Calculated properties

Cu adatom on Cu(110), ε_biax = +1.5% was studied in PBEsol (remark: the same calculation in r2SCAN+rVV10 missed its lab check on metal adatoms), where its E_ads (vs. isolated atom, negative = bound) equals -3.714 eV.